First-principles data

## SbBO3 (space group P-1, #2), two-dimensional crystal, 1 layer
r2SCAN+D3(BJ) results
electron effective mass m*: 1.16 mₑ

## YCoGe2 (space group Cmcm)
r2SCAN+rVV10 results
volume per atom: 17.3 A^3/atom

## AlPdLu (space group P31m, #157), point defect Ni_Pd (6-fold site), 1 in 9
SevenNet-0 (machine-learned potential) results
remark: doubtful: it relaxed to a cell whose proportions differ from the given one's by over 8%
ΔE_sub: 0.61 eV

## Ni5Co4 (space group I4/mmm, #139), (001) slab, 6.9 Å film
r²SCAN results
magnetization M: 1.26 μB per atom

## V3Cu2 (space group I4/mmm), Pd substituting for Cu, 1 in 10
HSE results
density of electronic states g(E) within roughly 0.4 eV on either side of the Fermi level: 0.527 states/eV per atom

## Sc4C2SbTe (space group P-6m2, #187), point defect Te_Sc^× (site 1 of 2), 32-atom cell, from the pure elements
MACE-MPA-0 (machine-learned potential) results
defect formation enthalpy ΔHf: 3.32 eV

## Sc6YSe7S (space group P1, #1), close pair
PET-OMat-S (machine-learned potential) results
defect pairing energy (negative when pairing is favourable): 0.192 eV

## NiPd (space group P3m1, #156)
r²SCAN results
density of electronic states g(E) within roughly 0.2 eV on either side of the Fermi level: 0.892 states/eV per atom
mean Fermi speed: 3.562 10⁵ m/s
spin polarization near the Fermi level: -56.99 %
maximum site-projected spin moment: 0.997 μB

## TaAg3SSe3 (space group R3m, #160), point defect V_S^×, 32-atom cell, from the pure elements
GAM results
remark: doubtful: it includes the strain energy of another functional's geometry
defect formation enthalpy ΔHf: 1.19 eV

## Mn4MoTi (space group F-43m, #216)
r²SCAN results
density of electronic states g(E) within roughly 0.4 eV on either side of the Fermi level: 1.345 states/eV per atom

## La3Se4 (space group I-43d), I substituting for Se, 1 in 16
OFR2 results
remark: doubtful: it includes the strain energy of another functional's geometry
ΔE_sub: 1.76 eV

## GeSbTe3 (space group R-3, #148)
r2SCAN+D3(BJ) results
volume per atom: 32.7 A^3/atom